First-principles data

polar Pca2₁ phase of ZrO2 with 6.25 cat.% Ge, clamped to the polar phase's (001) plane at -2% biaxial strain, in its own lowest orientation, one quasi-random Zr30Ge2O64 cell; r²SCAN+rVV10; cell volume per cation: 34.00 Å³; (σ_xx + σ_yy)/2 with z along the plane normal, tensile positive: 1.2 GPa
Gd-substituted Al0.75Sc0.25N in the zinc blende structure, with a Gd cation site fraction of 4.17%, stress-free, one quasi-random Al34Sc12Gd2N48 cell; r²SCAN+rVV10; cell volume per cation: 23.22 Å³
wurtzite Al0.83Sc0.17N with In on 16.7% of the cation sites, stress-free, one quasi-random Al32Sc8In8N48 cell, uniform polarization reversal through the layered hexagonal structure; r²SCAN+rVV10; V/N_cation at the transition state: 22.29 Å³; (c/a)_TS: 1.277; calculated band-gap energy (at the transition state): 2.48 eV
wurtzite-type AlN with zinc substituted on 16.7% and silicon on 16.7% of the cation sites, stress-free, one quasi-random Al32Zn8Si8N48 cell; r²SCAN+rVV10; cell volume per cation: 20.77 Å³; ratio of lattice constants c/a: 1.613; average internal parameter u: 0.3792
Al- and Ta-codoped o-HfO2 (Pca2₁), Al at 12.5% and Ta at 12.5% of the cation sublattice, stress-free, one quasi-random Hf24Al4Ta4O64 cell, lowest unconstrained path found for polarization reversal in 32 formula units; r²SCAN+rVV10; V/N_cation at the transition state: 32.86 Å³; calculated band-gap energy (at the transition state): 4.38 eV
orthorhombic Pca2_1 ZrO2 with Y and Ce on 6.25% and 3.12% of the cation sites and compensating V_O on 1.56% of the O sites, stress-free, one quasi-random Zr29Y2CeO63 cell, lowest unconstrained path found for polarization reversal in 32 formula units; r²SCAN+rVV10; V/N_cation at the transition state: 34.51 Å³; calculated band-gap energy (at the transition state): 2.20 eV
polar orthorhombic (Pca21) ZrO2 with Sr on 3.12% of the cation sites and compensating vacancies on 1.56% of the O sites, (001) film at -1% biaxial strain, one quasi-random Zr31SrO63 cell, uniform polarization reversal with oxygen crossing the cation planes, through Pbcm; r²SCAN+rVV10; V/N_cation at the transition state: 33.12 Å³; calculated band-gap energy (at the transition state): 3.83 eV
polar orthorhombic (Pca21) ZrO2 with Sc on 6.25% of the cation sites and compensating vacancies on 1.56% of the O sites, (111) film at 0% biaxial strain, one quasi-random Zr30Sc2O63 cell, uniform polarization reversal with oxygen crossing the cation planes, through Pbcm; r²SCAN+rVV10; V/N_cation at the transition state: 33.37 Å³; calculated band-gap energy (at the transition state): 3.69 eV
wurtzite GaN with Gd on 8.33% of the cation sites, (0001) film at +2% biaxial strain, one quasi-random Ga44Gd4N48 cell; r²SCAN+rVV10; cell volume per cation: 24.30 Å³; ratio of lattice constants c/a: 1.562; average internal parameter u: 0.3850; (σ_xx + σ_yy)/2 with z along the plane normal, tensile positive: 7.2 GPa
zinc blende Al0.75Sc0.25N with La on 4.17% of the cation sites, stress-free, one quasi-random Al34Sc12La2N48 cell; r²SCAN+rVV10; cell volume per cation: 23.36 Å³
titanium-doped tetragonal-phase ZrO2 (P42/nmc), doping level 18.8% of cation sites, stress-free, one quasi-random Zr26Ti6O64 cell; r²SCAN+rVV10 (remark: the tetragonal cell is distorted, and is tetragonal only on average); cell volume per cation: 33.29 Å³
Lu-substituted Ga0.75Sc0.25N in the rocksalt structure (Lu cation-site fraction 12.5%), stress-free, one quasi-random Ga30Sc12Lu6N48 cell; r²SCAN+rVV10; cell volume per cation: 20.84 Å³
zinc blende AlN with Mg on 8.33% of the cation sites and Zr on 8.33% of the cation sites, stress-free, one quasi-random Al40Mg4Zr4N48 cell; r²SCAN+rVV10; cell volume per cation: 21.93 Å³
polar orthorhombic (Pca21) HfO2 with Sc on 6.25% of the cation sites and compensating vacancies on 1.56% of the O sites, stress-free, one quasi-random Hf30Sc2O63 cell, lowest unconstrained path found for polarization reversal in 32 formula units; r²SCAN+rVV10; V/N_cation at the transition state: 32.86 Å³; calculated band-gap energy (at the transition state): 3.90 eV
wurtzite GaN with In on 33.3% of the cation sites, (0001) film at 0% biaxial strain, one quasi-random Ga32In16N48 cell, lowest unconstrained path found for polarization reversal in 48 formula units; r²SCAN+rVV10; V/N_cation at the transition state: 25.60 Å³; (c/a)_TS: 1.652; calculated band-gap energy (at the transition state): 1.32 eV
wurtzite AlN doped with 8.33% La on the cation sites, (0001) film at -3% biaxial strain, one quasi-random Al44La4N48 cell, lowest unconstrained path found for polarization reversal in 48 formula units; r²SCAN+rVV10; V/N_cation at the transition state: 21.99 Å³; (c/a)_TS: 1.731; calculated band-gap energy (at the transition state): 2.95 eV